Simulation summary

formula & symmetry & system & theory & remark & result \\
\hline
the aqueous cleavage of the Si-Br bond of Si(SiH3)3-Br (a cluster model of silicon after a halogen's etch) by acid hydrolysis with H3O⁺ & - & 3 further explicit waters, etchant at 1 mol/L, associative path & ωB97M-V/SMD//B3LYP-D4 & this method missed its lab check; rough, as its top isn't a saddle; probably too high, as the hydronium must stay beside the bond & Gibbs energy barrier at 25 °C (largest rise from the reactants or any minimum reached first) 90.1 kJ/mol; log10 of the Eyring rate per bond in s⁻¹ (25 °C, 1 mol/L of etchant) -3.0; log10 of the second-order Eyring rate constant per bond in L mol⁻¹ s⁻¹ (25 °C, dilute limit) -3.0 \\
wurtzite gallium mononitride & P6$_3$mc & complex formed by a B substitutional on Ga and the Ga vacancy, charge 0, spin 3/2, about C1 symmetry, nucleus: Ga with 4 N at 1.92 to 1.95 Å, 5.44 Å from the atom with the most spin & hybrid DFT (HSE06) & - & quadrupole coupling eQVzz/h of ⁶⁹Ga 10.7 MHz; field-gradient asymmetry η 0.27; net spin on the atom (in its Voronoi cell) -0.006 electrons; net s spin on the atom (in its PAW sphere) -0.006 electrons; net p spin on the atom (in its PAW sphere) -0.011 electrons; net d spin on the atom (in its PAW sphere) 0.009 electrons \\
SF$_5$CF$_2$ + F⁻ channel of DEA to gaseous CF$_3$SF$_5$ & - & parent molecule: trifluoromethylsulfur pentafluoride & PBE0-D3(BJ)//ωB97X-D3(BJ) & not checked against measurements & thermochemical threshold energy at 0 K 1.85 eV \\
gaseous RuH(PF3)3 & - & name: hydridotris(trifluorophosphine)ruthenium & r2SCAN-D4//ωB97X-D3(BJ) & not checked against measurements & vertical ionization energy 8.11 eV; adiabatic ionization energy 7.24 eV; vertical electron affinity 1.97 eV; adiabatic electron affinity 2.87 eV; anion vertical detachment energy 3.63 eV \\
InGaZnO$_4$ in a low-density amorphous state at 4.75 g/cm³ & - & O atom (neighbours Zn at 1.94 Å (which has 4 O), In at 2.04 Å (5 O), In at 2.20 Å (3 O); 3.68 Å from the defect) at an O vacancy holding one H (charge -1; as H on metal; the missing O was bonded to 2 In and 1 Ga; nearest metals Ga at 1.7 Å, In at 1.9 Å, Ga at 3.3 Å, Zn at 3.6 Å and In at 3.7 Å) & HSE06 ΔSCF on r2SCAN geometries & not checked against measurements; a learned potential made the glass; it may ionize in a larger cell; metals trap two of the electrons, and in HSE06 such forms are almost never as stable as charge +1; without the cell's charged background, about 0.2 eV higher per unit of positive charge & core-level O 1s binding-energy shift (relative to its element's mean in the defect-free film) -1.44 eV \\
SiI4 adsorbed on bare α-Al2O3(0001) & - & coverage 0.73 per nm², intact & HSE06-D3//r2SCAN+rVV10 & not checked against measurements; at best metastable, as a reacted form is lower in r2SCAN+rVV10 & adsorption energy (negative if bound) -1.50 eV \\
Be-substituted wurtzite ZnO (8.33% cation-site substitution) & - & (0001) film at -2% biaxial strain, one quasi-random Zn44Be4O48 cell & DFT (LDA) & not checked against measurements & longitudinal sound speed along c at open circuit 7.14 km/s \\
CF$_3$COOH adsorbed on OH-terminated amorphous HfO$_2$ (6.7 OH nm⁻²) & - & coverage 0.84 per nm², intact & r2SCAN+rVV10 & one small patch, and a learned potential made the glass; at best metastable, as a reacted form is lower in r2SCAN+rVV10; a bond of the surface opens & net Bader charge on the adsorbate -0.24 e; vacuum level shift on adsorption 0.38 eV \\
the reaction C2H4* → 2 CH2* on Mo/Si-terminated tetragonal MoSi2(110) & - & - & harmonic transition-state theory on rev-vdW-DF2 & this method missed its lab check on barriers & log10 of the forward rate constant in s⁻¹ (200 °C) -1.7; log10 of the forward rate constant in s⁻¹ (300 °C) 1.1; log10 of the forward rate constant in s⁻¹ (400 °C) 3.0; log10 of the backward rate constant in s⁻¹ (300 °C, per site at unit coverages) 0.2; log10 of the reaction probability per collision from the gas (300 °C) -5.5 \\
gas-phase dissociative ionization e⁻ + HfMeF → HfF + CH3⁺ + 2 e⁻ & - & - & PBE0-D3(BJ)//ωB97X-D3(BJ) & not checked against measurements; the spin-orbit correction may lower a closed shell slightly too much & thermochemical threshold energy at 0 K 12.88 eV \\
diamond cubic Si & Fd-3m & Y on Si's site, charge -1, Y relaxed off the site, no free-carrier scattering, 1e20 defects/cm³ & HSE06 (partly with r2SCAN force constants) + T-matrix and Boltzmann transport & the same calculation in r2SCAN missed its lab check on dopants that give free carriers; from a small supercell, whose images affect the defect strongly; rough, as an atom is too loosely held to be harmonic & lattice thermal conductivity at 300 K (free paths limited by boundaries to 20 nm) 11.1 W/(m K); lattice thermal conductivity at 300 K (free paths limited by boundaries to 100 nm) 18.5 W/(m K); lattice thermal conductivity at 300 K (free paths limited by boundaries to 1000 nm) 25.6 W/(m K) \\
4L WS$_2$ (AbA/BcB/AbA/BcB) & - & sites lettered from the bottom, anions in capitals, in an applied vertical field D/ε0, positive upward, atoms held fixed & HSE06 on r2SCAN+rVV10 geometries & not checked against measurements & calculated band gap at -2 V/nm 1.281 eV; calculated band gap at 0 V/nm 1.721 eV; calculated band gap at 2 V/nm 1.235 eV \\